DFT results

We ran PBEsol on the step running along the [1-11] direction on the (110) facet of WSi2 (tungsten silicide) (C11b structure, unreconstructed single-layer step on the vicinal (4 3 -1) surface, 13.7 Å terraces, third-lowest-energy edge termination (PBEsol, midway chemical potentials), least-coordinated atom W with 5 neighbours, 1 Si atom per period short of bulk plus terraces) (remark: such dipoles came out smaller than the few measured ones) and found that its electric dipole moment of one repeat length of step (positive for work function change ΔΦ < 0) is 0.368 D.